Compound & Space group & Case & Method & Remark & Total magnetic moment per atom [Bohr magnetons per atom] \\
\hline
NiCu & Pnma & - & r2SCAN & - & 0.28 \\
Co3Ru3Ni2Cu6 & Amm2 & - & N12 & - & 0.23 \\
Mn5NiCo4 & P4/mmm & - & r2SCAN & - & 2.12 \\
trirutile O$_6$Ta$_2$V & - & - & r2SCAN & not the ground state & 0.33 \\
FeIr$_2$Rh & - & slab model of the (100) surface, approximately 8 Å in thickness, {110}-oriented in the parent tetragonal frame, ruthenium in place of the outermost iron & LDA & - & 0.28 \\
CoAu2AgIn & P3m1 & (11-20) surface, 8.7 Å film & r2SCAN & - & 0.40 \\
Cr$_2$HfN$_4$V(11$\bar{2}$0) surface & #160 & 6.0 Å thick film & r2SCAN & doubtful & 0.75 \\
M'-type dysprosium tantalate(010) surface & - & 5.4 Å thick film & r2SCAN & not the ground state & 0.83 \\
NiSnO3 & R-3 & (10-11) surface, 8.6 Å film & SOGGA & - & 0.40 \\
Mg$_2$O$_8$V$_3$(100) surface & #12 & 9.8 Å thick film & HISS & - & 0.23 \\
BaIrO$_6$Pt & #149 & - & PBEsol & - & 0.26 \\
antifluorite potassium hexabromorhenate & #225 & - & LDA & not the ground state & 0.33 \\
Ni$_6$RhW(100) surface & #139 & 9.1 Å thick film & HISS & - & 0.59 \\
CoFePt$_2$(110) surface & #47 & 8.7 Å thick film & PBEsol & - & 1.39 \\
Br$_5$Cs$_2$FRe & #107 & - & r2SCAN & not the ground state & 0.33 \\
Cs2NiCl5 & I4mm & (100) surface, 14.4 Å film & HSE06 & - & 0.12 \\